| formula | symmetry | lab value | functional | theoretical bandgap [eV] |
|---|---|---|---|---|
| CaCu3Ti4O12 | Im-3 | band gap 1.27 eV (indirect) | hybrid DFT (HSE06) | 3.23 |